First-principles data

LAK + Landauer transport gives O at the (114)[1-10] Σ9 STGB of bcc W (interstitial, 2.35 solute atoms per nm²) (remark: the same calculation in r2SCAN missed its lab check on pure metals' clean boundaries; the functionals differ widely on the added resistance; may not be converged) a specific resistance added to the clean boundary's of 0.13 fΩ m², a specific resistance of 1.68 fΩ m², a mean electron reflection probability of 56.2 % and a Landauer conductance per area of 0.3351 ×10¹⁵ S/m².